a-Ga₂O₃, O atom (neighbours Ga at 1.81 Å (which has 4 O), Ga at 1.82 Å (4 O), Ga at 1.92 Å (3 O); 3.01 Å from the defect) at an O vacancy (charge 0; the missing O was bonded to 3 Ga; nearest metals Ga at 1.6 Å, Ga at 1.6 Å, Ga at 2.7 Å, Ga at 3.1 Å and Ga at 3.6 Å)
functional: r²SCAN
remark: not checked against measurements; a learned potential made the glass; with the core hole its sign may differ
O 1s BE shift (initial state only) vs. mean O BE of the defect-free film: -0.05 eV
initial-state O 1s core-level shift (CLS) from the same atom's binding energy in the pristine structure: -0.52 eV

amorphous 5:1:6 indium-gallium-zinc oxide, O atom (bonded to 1 In and 3 Zn; 3.97 Å from the defect) at interstitial H (charge +1; as a hydroxyl; nearest metals Zn at 2.4 Å, Ga at 2.6 Å, Zn at 2.6 Å, Zn at 2.7 Å and In at 2.8 Å)
functional: r²SCAN
remark: not checked against measurements; a learned potential made the glass; without the cell's charged background, about 0.2 eV higher per unit of positive charge; with the core hole its sign may differ
O 1s BE shift (initial state only) vs. mean O BE of the defect-free film: 0.07 eV
initial-state O 1s core-level shift (CLS) from the same atom's binding energy in the pristine structure: 0.01 eV

amorphous 1:4:1 indium-gallium-zinc oxide, O atom (bonded to 2 In, 1 Ga and 1 Zn; to 2 In and 1 Ga without the defect; 2.63 Å from the defect) at interstitial H (charge -1; as a hydroxyl; nearest metals Ga at 2.4 Å, Zn at 2.5 Å, Ga at 2.8 Å, In at 2.8 Å and Zn at 3.0 Å)
functional: r²SCAN
remark: not checked against measurements; a learned potential made the glass; metals trap two of the electrons, and in HSE06 such forms are almost never as stable as charge +1; without the cell's charged background, about 0.2 eV higher per unit of positive charge; with the core hole its sign may differ
O 1s BE shift (initial state only) vs. mean O BE of the defect-free film: -0.56 eV
initial-state O 1s core-level shift (CLS) from the same atom's binding energy in the pristine structure: -0.01 eV

amorphous 1:1:2 indium-gallium-zinc oxide, O atom (bonded to 2 In and 2 Zn; 3.20 Å from the defect) at an O vacancy holding one H (charge -1; as H on metal; the missing O was bonded to 2 In and 2 Zn; nearest metals Zn at 1.7 Å, Zn at 2.0 Å, In at 2.1 Å, In at 2.1 Å and In at 3.1 Å)
functional: r²SCAN
remark: not checked against measurements; a learned potential made the glass; it may ionize in a larger cell; metals trap two of the electrons, and in HSE06 such forms are almost never as stable as charge +1; without the cell's charged background, about 0.2 eV higher per unit of positive charge; with the core hole its sign may differ
O 1s BE shift (initial state only) vs. mean O BE of the defect-free film: -0.42 eV
initial-state O 1s core-level shift (CLS) from the same atom's binding energy in the pristine structure: -0.24 eV

amorphous indium gallium oxide with an atomic In:Ga ratio of 1:2, O atom (bonded to 1 In and 2 Ga; 2.80 Å from the defect) at an O vacancy (charge 0; the missing O was bonded to 2 In and 1 Ga; nearest metals Ga at 1.5 Å, In at 1.8 Å, In at 2.3 Å, Ga at 3.4 Å and Ga at 3.4 Å)
functional: r²SCAN
remark: not checked against measurements; a learned potential made the glass; with the core hole its sign may differ
O 1s BE shift (initial state only) vs. mean O BE of the defect-free film: 0.41 eV
initial-state O 1s core-level shift (CLS) from the same atom's binding energy in the pristine structure: 0.06 eV

amorphous 2:3:1 indium-gallium-zinc oxide, O atom (bonded to 1 In and 2 Ga; 3.82 Å from the defect) at an O vacancy (charge +2; the missing O was bonded to 2 In, 1 Ga and 1 Zn; nearest metals In at 2.0 Å, Zn at 2.0 Å, In at 2.4 Å, Ga at 2.6 Å and Ga at 3.6 Å)
functional: r²SCAN
remark: not checked against measurements; a learned potential made the glass; without the cell's charged background, about 0.2 eV higher per unit of positive charge; with the core hole its sign may differ
O 1s BE shift (initial state only) vs. mean O BE of the defect-free film: 0.16 eV
initial-state O 1s core-level shift (CLS) from the same atom's binding energy in the pristine structure: 0.07 eV

amorphous In-Ga-Zn oxide (In:Ga:Zn = 1:3:6), O atom (neighbours Ga at 1.83 Å (which has 4 O), Ga at 1.89 Å (4 O), In at 2.25 Å (6 O)), defect-free, quenched sample 5
functional: r²SCAN
remark: not checked against measurements; a learned potential made the glass
O 1s BE shift (initial state only) vs. mean O BE of the defect-free film: 0.23 eV

amorphous In-Ga-Zn oxide (In:Ga:Zn = 10:1:1), O atom (bonded to 2 In and 1 Ga; 3.16 Å from the defect) at an O vacancy with one H 2.7 Å away (charge -1; as H on metal; the missing O was bonded to 3 In; the metals nearest to the vacant site are Ga at 1.6 Å, In at 2.1 Å, In at 2.1 Å, In at 2.2 Å and In at 3.9 Å)
functional: r²SCAN
remark: not checked against measurements; a learned potential made the glass; it may ionize in a larger cell; metals trap two of the electrons, and in HSE06 such forms are almost never as stable as charge +1; without the cell's charged background, about 0.2 eV higher per unit of positive charge; with the core hole its sign may differ
O 1s BE shift (initial state only) vs. mean O BE of the defect-free film: 0.40 eV
initial-state O 1s core-level shift (CLS) from the same atom's binding energy in the pristine structure: -0.10 eV

amorphous In-Ga-Zn oxide (In:Ga:Zn = 2:1:2), O atom (bonded to 2 In and 2 Ga; 3.25 Å from the defect) at an O vacancy with one H 2.3 Å away (charge -1; as H on metal; the missing O was bonded to 2 In and 1 Zn; the metals nearest to the vacant site are In at 1.6 Å, In at 1.8 Å, Zn at 2.3 Å, Zn at 2.8 Å and Zn at 3.3 Å)
functional: r²SCAN
remark: not checked against measurements; a learned potential made the glass; metals trap two of the electrons, and in HSE06 such forms are almost never as stable as charge +1; without the cell's charged background, about 0.2 eV higher per unit of positive charge; with the core hole its sign may differ
O 1s BE shift (initial state only) vs. mean O BE of the defect-free film: 0.59 eV
initial-state O 1s core-level shift (CLS) from the same atom's binding energy in the pristine structure: -0.20 eV

amorphous 5:1:3 indium-gallium-zinc oxide, O atom (bonded to 2 In and 1 Zn; 3.05 Å from the defect) at an O vacancy with one H 3.0 Å away (charge -1; as H on metal; the missing O was bonded to 1 Ga and 2 Zn; the metals nearest to the vacant site are Ga at 1.6 Å, Zn at 1.7 Å, Zn at 2.0 Å, Zn at 3.0 Å and Zn at 3.2 Å)
functional: r²SCAN
remark: not checked against measurements; a learned potential made the glass; it may ionize in a larger cell; metals trap two of the electrons, and in HSE06 such forms are almost never as stable as charge +1; without the cell's charged background, about 0.2 eV higher per unit of positive charge; with the core hole its sign may differ
O 1s BE shift (initial state only) vs. mean O BE of the defect-free film: -0.34 eV
initial-state O 1s core-level shift (CLS) from the same atom's binding energy in the pristine structure: -0.05 eV

amorphous gallium zinc oxide with an atomic Ga:Zn ratio of 2:1, O atom (bonded to 2 Ga and 2 Zn; 3.39 Å from the defect) at an O vacancy (charge +2; the missing O was bonded to 2 Ga and 1 Zn; nearest metals Ga at 1.9 Å, Ga at 2.1 Å, Zn at 2.5 Å, Ga at 3.4 Å and Ga at 3.5 Å)
functional: r²SCAN
remark: not checked against measurements; a learned potential made the glass; without the cell's charged background, about 0.2 eV higher per unit of positive charge; with the core hole its sign may differ
O 1s BE shift (initial state only) vs. mean O BE of the defect-free film: 1.43 eV
initial-state O 1s core-level shift (CLS) from the same atom's binding energy in the pristine structure: 1.09 eV

amorphous In2O3, O atom (bonded to 4 In; 3.65 Å from the defect) at an O vacancy (charge 0; the missing O was bonded to 4 In; nearest metals In at 1.7 Å, In at 2.2 Å, In at 2.3 Å, In at 2.6 Å and In at 3.8 Å)
functional: r²SCAN
remark: not checked against measurements; a learned potential made the glass; it may ionize in a larger cell; includes a lasting rearrangement of the glass; with the core hole its sign may differ
O 1s BE shift (initial state only) vs. mean O BE of the defect-free film: 0.04 eV
initial-state O 1s core-level shift (CLS) from the same atom's binding energy in the pristine structure: -0.03 eV

amorphous Ga-Zn oxide (Ga:Zn = 1:1), O atom (bonded to 2 Ga and 1 Zn; 3.15 Å from the defect) at interstitial H (charge -1; as H on metal; nearest metals Zn at 1.7 Å, Zn at 1.8 Å, Ga at 3.0 Å, Ga at 3.1 Å and Ga at 3.1 Å)
functional: r²SCAN
remark: not checked against measurements; a learned potential made the glass; usually not the lowest form at this charge; without the cell's charged background, about 0.2 eV higher per unit of positive charge; with the core hole its sign may differ
O 1s BE shift (initial state only) vs. mean O BE of the defect-free film: -0.30 eV
initial-state O 1s core-level shift (CLS) from the same atom's binding energy in the pristine structure: -0.04 eV

amorphous indium zinc oxide with an atomic In:Zn ratio of 1:2, O atom (bonded to 4 In; 3.52 Å from the defect) at interstitial H (charge +1; as a hydroxyl; nearest metals Zn at 2.3 Å, Zn at 2.4 Å, In at 2.5 Å, Zn at 2.5 Å and Zn at 2.6 Å)
functional: r²SCAN
remark: not checked against measurements; a learned potential made the glass; without the cell's charged background, about 0.2 eV higher per unit of positive charge; with the core hole its sign may differ
O 1s BE shift (initial state only) vs. mean O BE of the defect-free film: -0.04 eV
initial-state O 1s core-level shift (CLS) from the same atom's binding energy in the pristine structure: 0.01 eV

amorphous 3:2:1 indium-gallium-zinc oxide, O atom (of a hydroxyl; neighbours Zn at 2.01 Å (which has 5 O), Zn at 2.09 Å (6 O), Zn at 2.40 Å (6 O); H at 0.965 Å; 0.97 Å from the defect) at interstitial H (charge -1; as a hydroxyl; nearest metals Zn at 2.4 Å, Zn at 2.6 Å, Ga at 2.7 Å, In at 2.7 Å and In at 3.0 Å)
functional: r²SCAN
remark: not checked against measurements; a learned potential made the glass; metals trap two of the electrons, and in HSE06 such forms are almost never as stable as charge +1; includes a lasting rearrangement of the glass; without the cell's charged background, about 0.2 eV higher per unit of positive charge; with the core hole its sign may differ
O 1s BE shift (initial state only) vs. mean O BE of the defect-free film: 0.02 eV
initial-state O 1s core-level shift (CLS) from the same atom's binding energy in the pristine structure: 0.10 eV

amorphous indium gallium oxide with an atomic In:Ga ratio of 2:1, O atom (bonded to 2 In and 2 Ga; 2.92 Å from the defect) at interstitial H (charge +1; as a hydroxyl; nearest metals Ga at 2.4 Å, Ga at 2.4 Å, Ga at 2.4 Å, In at 2.8 Å and In at 2.9 Å)
functional: r²SCAN
remark: not checked against measurements; a learned potential made the glass; without the cell's charged background, about 0.2 eV higher per unit of positive charge; with the core hole its sign may differ
O 1s BE shift (initial state only) vs. mean O BE of the defect-free film: 0.52 eV
initial-state O 1s core-level shift (CLS) from the same atom's binding energy in the pristine structure: 0.30 eV